HSE06 on r²SCAN geometries run on low-density a-InGaZnO4 (ρ = 5.24 g/cm³), Ga atom (bonded to 5 O; 3.64 Å from the defect) at interstitial H (charge -1; as H on metal; nearest metals Ga at 1.5 Å, Zn at 2.7 Å, Ga at 2.8 Å, Ga at 3.0 Å and In at 3.0 Å) (remark: such values missed their lab check; a learned potential made the glass; usually not the lowest form at this charge) finished: ⁷¹Ga C_Q = -23.9 MHz
LAK on r²SCAN geometries run on Ga2O3 (amorphous), Ga atom (bonded to 4 O; 3.01 Å from the defect) at an O vacancy holding one H (charge +1; as H on metal; the missing O was bonded to 3 Ga; nearest metals Ga at 1.7 Å, Ga at 1.8 Å, Ga at 2.4 Å, Ga at 3.0 Å and Ga at 3.1 Å) (remark: such values missed their lab check; a learned potential made the glass; includes a lasting rearrangement of the glass) finished: ⁷¹Ga C_Q = -8.4 MHz